DFT results

## Cs₂PbSnI₆ in P3̄m1, #164
HSE06 results
E_f: -1.07 eV/atom